DFT results

Si, Fe_{Si}, charge +1, spin 3/2, about Cs symmetry, nucleus: Si with 3 Si at 2.35 Å and 1 Fe at 2.43 Å, 2.43 Å from the atom with the most spin by PBEsol on HSE06 geometries (remark: not fully relaxed; another electronic state than HSE06's; may be spin-contaminated; not a gapped ground state in this method; sensitive to the k-mesh) → integrated spin magnetization in the atom's Voronoi volume -0.032 electrons
4H-SiC (P6₃mc), Tiᵢ, 4H polytype, charge +3, spin 1/2, about Cs symmetry, nucleus: Si with 4 C at 1.77 to 2.04 Å and 1 Ti at 2.31 Å, 2.31 Å from the atom with the most spin, mean of 2 alike by r²SCAN on HSE06 geometries (remark: a mean over unlike nuclei or directions) → integrated spin magnetization in the atom's Voronoi volume 0.014 electrons
β-Si₃N₄, C_{Si}-V_{N} pair, charge 0, spin 1/2, on the N site with 3 Si at a mean 1.73 Å, about Cs symmetry, nucleus: Si with 4 N at 1.73 to 1.74 Å, 5.17 Å from the atom with the most spin, mean of 2 alike by HSE06 → integrated spin magnetization in the atom's Voronoi volume 0.002 electrons, l = 0 projected spin population in the atom's PAW sphere 0.001 electrons, Np↑ − Np↓ in the atom's PAW sphere 0.001 electrons
HfO2 (Pca21), Al on Hf's site, charge +1, spin 1, about C1 symmetry, nucleus: Hf with 7 O at 2.08 to 2.22 Å, 2.16 Å from the atom with the most spin by HSE06 (remark: a lower, rearranged state exists; the electron may be partly the host's own) → integrated spin magnetization in the atom's Voronoi volume -0.012 electrons, l = 0 projected spin population in the atom's PAW sphere -0.001 electrons, Np↑ − Np↓ in the atom's PAW sphere -0.001 electrons, Nd↑ − Nd↓ in the atom's PAW sphere -0.011 electrons